When H$_{O}$ (site 3 of 3) in O$_{3}$TlV (No. 57) (1 of 24 replaced) is calculated with DFT-r2SCAN (remark: doubtful: it includes the strain energy of another functional's geometry), the substitution energy is 3.8 eV.
We ran GFN1-xTB (tight binding) on AlInP$_{2}$ (No. 8) and found that its volume is 24 Å³ per atom.
We ran BLYP on B3 BeSe and found that its volume is 18 Å³ per atom.
We ran DFT-PBE on the (100) surface of NbVO5 (Pmn21) (9.3 Å film) and found that its ionization energy is 6.8 eV.
When neutral V$_{Ba}$ in Al$_{2}$Ba (No. 227) (24 atoms/cell) is calculated with DFT-r2SCAN, the density of states within about 0.4 eV of the Fermi level is 0.501 states/eV per atom.
We ran DFT-PBEsol on a 2D sheet of MoSe$_{2}$Te$_{2}$W and found that its electron effective mass is 0.46 electron masses.
We ran DFT (LDA) on Mg$_{In}$ (next to 1 As and 3 P) in AsIn$_{6}$P$_{5}$ (No. 21) (1 of 12 replaced) (remark: doubtful: it includes the strain energy of another functional's geometry) and found that its substitution energy is 0.1 eV.
When AlInMgO$_{4}$ (No. 160) is calculated with SevenNet-0 (machine-learned potential), the volume is 12 Å³ per atom.
We ran DFT-PBEsol on Al$_{Ge}$ (site 1 of 2) in Ge$_{2}$HfO$_{8}$Zr (No. 119) (1 of 6 replaced) and found that its lattice constant a is 6.668 Å, its lattice constant c is 6.264 Å, its mean distance from the doped site to its 4 nearest neighbours is 1.749 Å and its change in volume per atom is -0.097 %.
We ran PET-OMat-S (machine-learned potential) on a neutral Zr interstitial in β-ZrSi (Cmcm) (24-atom cell, Si-rich) and found that its formation energy is 8.5 eV.
We ran DFT (LDA) on a (11$\bar{2}$0) slab of Al$_{2}$MgN$_{2}$ (No. 166) (7.6 Å thick) (remark: doubtful: it includes the strain energy of another functional's geometry) and found that its surface energy is 2.3 J/m².
When AlInSb$_{2}$ (No. 115) is calculated with DFT-PBEsol, the bulk modulus is 48 GPa.
When Cl substituting for S (6-fold site) in a sheet of GeBi2S2Te2 (1 in 8) is calculated with DFT-PBEsol, the lattice constant a is 4.113 Å, the height between the outermost atoms is 10.52 Å, the mean distance from the doped site to its 6 nearest neighbours is 3.066 Å and the change in area per atom is 1.115 %.
When As$_{2}$GaLiNa$_{2}$ (No. 64) is calculated with DFT-PBEsol, the calculated band gap is 0.6 eV.
When a neutral O interstitial in Cu2Zn (I4/mmm) (27-atom cell, from the pure elements) is calculated with MACE-MPA-0 (machine-learned potential), the formation energy is -0.4 eV.
When a (111) slab of W (roughly 7 Å in thickness, outermost W sites occupied by Ta) is calculated with DFT-PBEsol, the calculated band gap is 0.0 eV.
We ran WC on a (110) slab of O$_{4}$VY (No. 141) (7.5 Å thick) and found that its ionization energy is 7.3 eV.
We ran PET-OMat-S (machine-learned potential) on a (100) slab of monoclinic CoGe (5.7 Å thick) and found that its surface energy is 1.7 J/m².
We ran DFT (LDA) on C$_{3}$Hf$_{4}$N$_{3}$Zr$_{2}$ (No. 8) and found that its density of states within about 0.4 eV of the Fermi level is 0.227 states/eV per atom.
We ran DFT-PBE on a (100) slab of Al$_{3}$Ti (roughly 10 Å in thickness, outermost Al sites occupied by Co) and found that its work function is 4.1 eV.
When YZrB4 (Immm) is calculated with DFT-r2SCAN, the density of states within about 0.4 eV of the Fermi level is 0.198 states/eV per atom.
When the (010) surface of MgCd2C3N6 (C2/m) (10.3 Å film) is calculated with DFT-PBEsol, the surface energy is 0.5 J/m².
When a 2D sheet of AgP$_{2}$SbSe$_{6}$ (No. 5) (2-layer slab) is calculated with r²SCAN+D3(BJ), the electron affinity is 4.1 eV.
When Cl substituting for Te in BaSeTe (Cc) (12.5% Cl) is calculated with DFT-PBEsol, the lattice constant a is 10.09 Å, the lattice constant b is 5.037 Å, the lattice constant c is 9.488 Å, the mean distance from the doped site to its nearest neighbour is 3.040 Å and the change in volume per atom is -2.026 %.